With DFT-PBE, we obtain for LiRhPtBi (space group F-43m) an average band velocity magnitude at EF of 2.757 10⁵ m/s. Calculations on IrNiSi₂ (space group P4mm) with PET-OMat-S (machine-learned potential) yield an average volume per atom of 13 Å³ per atom.